Calculated properties

r2SCAN gives K replacing Al (K_Al) in MgAl2O4 spinel a Bader charge of the K atom (defect charge -2) of 0.73 e.
DD-PBE0 on HSE06 geometries predicts that Li on Zn's site next to a vacancy of O in wurtzite ZnO (P63mc) (charge 0, spin 1/2, about Cs symmetry, nucleus: Li with 3 O at 1.88 Å, part of the defect, 3.56 Å from the atom with the most spin) (remark: this charge is never the stable one) has an isotropic ⁷Li hyperfine coupling a of 1.78 MHz, an axial ⁷Li hyperfine coupling b (A∥ = a + 2b) of 0.99 MHz, a quadrupole coupling eQVzz/h of ⁷Li of -0.40 MHz and a net spin on the atom (in its Voronoi cell) of 0.050 electrons.
HISS gives Mn replacing Ti (Mn_Ti) in rutile (TiO2) (spin state with total moment 3 μB for defect charge 0 and 4 μB for defect charge -1) (remark: depends on the cell's size; from an extrapolated curve; such barriers missed their lab check, and real ones can be far lower) a classical capture barrier from the configuration-coordinate curves (electron capture at charge 0) of 0.27 eV.
r²SCAN+rVV10 predicts that wurtzite ZnS with Mg on 50% of the cation sites (stress-free, one quasi-random Zn24Mg24S48 cell, uniform polarization reversal through the layered hexagonal structure) (remark: this method missed its lab check; real films switch at far lower fields) has an intrinsic coercive field from the path's steepest slope (forward) of 26.1 MV/cm and an intrinsic coercive field from the path's steepest slope (backward) of 26.0 MV/cm.
r²SCAN+rVV10 gives a 6-atom zinc nucleus on the clean InP(110) surface (minimum-energy configuration found, non-reacted with the surface) (remark: this method missed its lab check; the intact adatom is only metastable; the flat form isn't level) a binding energy per atom against isolated adatoms (positive if bound) of 0.08 eV and an energy to detach one atom as an isolated adatom of 0.23 eV.
HSE06 gives Br on O's site in tetragonal BaTiO3 (P4mm) (on the 1b site with 2 Ti neighbours at a mean 2.05 Å) (remark: the perfect host is probably unstable at 0 K) a distance from the Br atom to its nearest neighbour, Ti (charge +1) of 2.44 Å, a displacement of the Br atom from the lattice site (charge +1) of 0.09 Å, a distance from the Br atom to its nearest neighbour, Ti (charge 0) of 2.44 Å and a displacement of the Br atom from the lattice site (charge 0) of 0.10 Å.
r2SCAN predicts that a Rh interstitial (Rh_i) in cubic Mo3Si (#223) has a Bader charge of Rh of -1.24 e, a magnetic moment of Rh of 0 μB, a relaxation volume of 23.5 Å³, a shortest Rh-Mo distance of 2.30 Å and a shortest Rh-Si distance of 2.33 Å.
HSE06+D3(BJ) gives an O vacancy near the interface of amorphous HfO2 on monolayer WS2 (3.2 Å into the amorphous HfO2 from interface 1, total charge 0, reaction: among the atoms of the O vacancy + H2, a step that breaks Hf-H and forms Hf-H) (remark: one path at one site in one model; a more direct path may be much lower; a doubtful saddle; no saddle lies above both ends; not checked against measurements) an energy of the transition state relative to the neutral site alone and H2 in the gas of -0.45 eV.
LAK on r²SCAN geometries predicts that an O atom (bonded to 3 In and 1 Ga; 3.56 Å from the defect) at interstitial H (charge +1; as a hydroxyl; nearest metals Ga at 2.5 Å, In at 2.6 Å, In at 2.7 Å, In at 2.8 Å and In at 2.8 Å) in amorphous oxide with a metal composition of In:Ga:Zn = 3:2:1 (remark: such values missed their lab check; a learned potential made the glass) has a quadrupole coupling C_Q of ¹⁷O of 2.80 MHz.
LAK on r²SCAN geometries predicts that a Ga atom (bonded to 4 O; 3.21 Å from the defect) at an O vacancy holding one H (charge -1; as H on metal; the missing O was bonded to 2 Ga and 1 Zn; nearest metals Ga at 1.4 Å, Zn at 1.8 Å, Ga at 2.2 Å, Ga at 3.1 Å and Ga at 3.2 Å) in a-Ga-Zn-O (cation ratio Ga:Zn = 2:1) (remark: such values missed their lab check; a learned potential made the glass; metals trap two of the electrons) has a quadrupole coupling C_Q of ⁷¹Ga of -14.7 MHz.
HSE06 predicts that a Si interstitial (Si_i) in 2H-MoS2 (#194) (remark: a lower state may be missing; this method missed its lab check) has a transition level below conduction band (+2/+1) of 0.54 eV and a transition level below conduction band (+1/-2) of 0.32 eV.
r²SCAN-D4//ωB97X-D3(BJ) gives the gas-phase dissociative ionization e⁻ + YCp2Br → YCpBr⁺ + Cp + 2 e⁻ (remark: not checked against measurements) a thermochemical threshold energy at 0 K of 9.96 eV.
RPBE predicts that hexagonal ZrB2 (#191) (AlB2-type crystal, [10-10] tensile test, cell otherwise free to relax) has a true tensile stress (at 10.9% tensile strain) of 30.0 GPa, a true tensile stress (at 12.5% tensile strain) of 29.6 GPa and a true tensile stress (at 15% tensile strain) of 27.8 GPa.
LAK on r²SCAN geometries predicts that Si (Fd-3m) substitutionally doped with 1.5×10²¹ cm⁻³ Se (3.12 at.%) (periodic dopants in charge state q = 0, undoped lattice parameters from r2SCAN, w/o SOC) (remark: not checked against measurements; its carriers are neither clearly free nor bound) has a shift of the valence band edge on doping (aligned at the host's cores) of -0.183 eV, a spectral weight kept by the valence band edge of 95 % and a share of the valence band edge on Se of 3.6 %.
r2SCAN predicts that wurtzite ZnO with Be on 8.33% of the cation sites ((0001) film at 0% biaxial strain, one quasi-random Zn44Be4O48 cell, uniform polarization reversal through the layered hexagonal structure) (remark: not checked against measurements) has a switching barrier of 239.6 meV per formula unit, an energy of the reversed state relative to the start, with the dopants left in place of 0.0 meV per formula unit and a spontaneous polarization (half the charge switched along c) of 87.3 μC/cm².
r²SCAN on HSE06 geometries predicts that Pd replacing Ti (Pd_Ti) in tetragonal SrTiO3 (charge -2, spin 1, about Ci symmetry, nucleus: Ti with 6 O at 1.80 to 2.02 Å, 3.9 Å from the atom with the most spin, mean of 4 alike) (remark: hardly checked against measurements for such a metal; some of the distortion may be the host's own; the orbital term is left out, and may be large; in a test radical the isotropic part was over 25% off the all-electron value) has an axial ⁴⁷Ti hyperfine coupling b (A∥ = a + 2b) of -0.70 MHz.
RPBE//r²SCAN+rVV10 gives the reaction Ni(NMe2)* + Cl* → NiCl(NMe2)(g) at the added Ni atom (originally bonded to 4 Cl) on NiCl2 (10-14) with one NiCl2 unit added (1.44 nm² supercell) (remark: not checked against measurements; its electronic state is in doubt) a desorption energy of the etch product of 0.20 eV.
PBEsol on HSE06 geometries gives the Fe-Li pair (Fe_Ga–Li_Ga) in GaN (charge -2, spin 5/2, about Cs symmetry, nucleus: N with 3 Ga at 1.93 to 1.94 Å and 1 Fe at 2.02 Å, 2.02 Å from the atom with the most spin) an isotropic ¹⁴N hyperfine coupling a of 6.00 MHz, an axial ¹⁴N hyperfine coupling b (A∥ = a + 2b) of 0.99 MHz, a quadrupole coupling eQVzz/h of ¹⁴N of -0.79 MHz and a net spin on the atom (in its Voronoi cell) of 0.169 electrons.
r2SCAN predicts that tetragonal TaAl3(110) surface (#139) (D0_22 structure, 16.3 Å slab relaxed in a 1×1 surface cell, cleaved between planes 1.36 Å apart, Al-terminated on one side and Ta+Al on the other, Ta+Al-terminated side, Al atom 1.34 Å below the top atom) has an outward displacement from the bulk site of 0.11 Å, a lateral displacement from the bulk site of 0.00 Å, a Bader charge of 0.78 e and a shortest Al-Al distance of 2.71 Å.
r2SCAN predicts that an O atom (bonded to 4 Zn; 3.19 Å from the defect) at interstitial H (charge +1; as a hydroxyl; nearest metals Zn at 2.3 Å, Zn at 2.4 Å, Zn at 2.8 Å, Zn at 2.8 Å and Zn at 2.8 Å) in a-In-Zn-O (cation ratio In:Zn = 1:5) (remark: such values missed their lab check; a learned potential made the glass) has a quadrupole coupling C_Q of ¹⁷O of 2.19 MHz and a field-gradient asymmetry η of 0.70.
LAK on r²SCAN geometries predicts that an H atom (neighbours In at 1.79 Å (which has 4 O), Ga at 2.09 Å (4 O); nearest O at 2.38 and 2.52 Å) at interstitial H (charge -1; as H on metal; nearest metals In at 1.8 Å, Ga at 2.1 Å, In at 2.7 Å, In at 2.9 Å and In at 3.3 Å) in amorphous In-Ga oxide (In:Ga = 3:1) (remark: such values missed their lab check, which had only other elements; a learned potential made the glass; usually not the lowest form at this charge) has a quadrupole coupling C_Q of ²H of 0.049 MHz and a field-gradient asymmetry η of 0.29.
HSE06 predicts that B on Al's site next to a vacancy of N in wurtzite AlN (P63mc) (net spin 0 μB at charge +3 and 1 μB at charge +2) has a mass-weighted displacement ΔQ between the charge states (+3/+2) of 3.04 amu^½ Å and a largest displacement of an atom between the charge states (+3/+2) of 0.38 Å.
PBEsol gives migration of the Ar interstitial in cuprite Cu2O (path: the lowest for long-range travel, charge 0) (remark: not a true saddle in this method; an unconfirmed saddle; depends on the cell's size; not checked against measurements) a lowest principal value of the saddle's elastic dipole less the ground state's orientation average (positive if it expands the crystal) of -15.0 eV, a middle principal value of the saddle's elastic dipole less the ground state's orientation average (positive if it expands the crystal) of -14.0 eV and a highest principal value of the saddle's elastic dipole less the ground state's orientation average (positive if it expands the crystal) of -7.0 eV.
r2SCAN gives ZnTe (space group F-43m) doped with Li to 1.1×10²¹ cm⁻³ (6.25% substitution of Zn) (periodically repeated neutral impurity, at the pure host's r2SCAN+rVV10 lattice constants, SOC not included) (remark: not checked against measurements) a Fermi level below the valence band edge of 0.234 eV and a Fermi level below the conduction band edge of 2.189 eV.
G0W0@ωB97X-D3(BJ)//ωB97X-D3(BJ) gives gaseous MoCp(CO)3 (name: tricarbonyl(cyclopentadienyl)molybdenum) (remark: not checked against measurements) a binding energy of occupied level 7 (counted from the highest, with levels of like energy grouped) of 14.1 eV, a binding energy of occupied level 8 (counted from the highest, with levels of like energy grouped) of 14.5 eV, a binding energy of occupied level 9 (counted from the highest, with levels of like energy grouped) of 14.7 eV, a binding energy of occupied level 10 (counted from the highest, with levels of like energy grouped) of 15.1 eV, a binding energy of occupied level 11 (counted from the highest, with levels of like energy grouped) of 15.4 eV and a binding energy of occupied level 12 (counted from the highest, with levels of like energy grouped) of 15.6 eV.
binary-encounter-Bethe (BEB) theory on G0W0 levels//ωB97X-D3(BJ) predicts that gaseous CrMe2 (name: dimethylchromium) (remark: not checked against measurements) has a peak total electron-impact ionization cross section of 11.8 Å² and an electron energy at the peak of the ionization cross section of 73 eV.
PBEsol + Kubo-Greenwood predicts that amorphous Ru36Ta24N40 (a-Ru36Ta24N40) (liquid-quenched, without atomic vibrations) (remark: the same calculation in r2SCAN missed its lab check on glasses; the true value may be far higher, owing to localization; its elements have begun to separate, so it may depend on the cell's size; a learned potential made the glass) has a residual resistivity of 275 μΩ cm.
r²SCAN+rVV10 predicts that rearranged a-Si3N4 with F and NH, loaded with 5.2 adsorbed HF per nm² (1.16 nm² supercell) (remark: a rebuilt layer, which a real surface needn't reach; from a provisional projection; one patch of a glass that a learned potential made) has a mean H-N ICOHP (added H bonded to 1 N) of -8.76 eV and a mean H-N bond order ICOBI (added H bonded to 1 N) of 0.81.
r2SCAN gives an In atom (bonded to 6 O; 3.88 Å from the defect) at an O vacancy (charge 0; the missing O was bonded to 1 In and 2 Ga; nearest metals Ga at 1.6 Å, In at 1.7 Å, Ga at 1.9 Å, Ga at 3.0 Å and Ga at 3.4 Å) in a-In-Ga-O (cation ratio In:Ga = 1:2) (remark: not checked against measurements; a learned potential made the glass; with the core hole its sign may differ) an initial-state In 1s binding-energy shift (relative to its element's mean in the defect-free film) of 0.09 eV and an initial-state In 1s binding-energy shift (relative to the same atom without the defect) of -0.10 eV.
LC-ωPBE-D3(BJ)/SMD//B3LYP-D4 predicts that the wet chemical oxidation of the In-P bond in InP (cluster model InCl2(H2O)-PH2) by aqueous Br2 (microsolvated by 3 additional H2O, c(etchant) = 1 mol/L, oxidation in multiple steps) (remark: this method missed its lab check; includes the metal's uptake of water; the metal may hold too few waters) has a Gibbs energy of the reactant complex relative to the separated reactants (25 °C) of 10.0 kJ/mol.
ωB97X-D3(BJ) gives the gas-phase protolysis MoBr4 + HCOOH → Mo(HCOO)Br3 + HBr a reaction entropy at 298 K and 1 bar of -11.1 J/(mol K) and a zero-point contribution to the reaction enthalpy of -11.5 kJ/mol.
rev-vdW-DF2//r²SCAN+rVV10 predicts that the reaction GaCl3(g) + NH2* → NH(GaCl2)* + HCl(g) (exchange with a surface group; the two bonds swap partners) at a surface In atom on H-precovered InN(0001), reaction site excepted (3/4 ML H, with an H-terminated In neighbour, 1.30 nm² supercell) (remark: not checked against measurements; other bonds change too; the saddle may be that of another motion; the surface rearranged as it relaxed) has an activation barrier (from an intermediate) of 2.49 eV, a transition-state energy (relative to the separated reactants) of -0.25 eV, a reverse barrier (from an intermediate) of 1.22 eV and an overall barrier (largest rise from any state to a later one, desorption included) of 2.65 eV.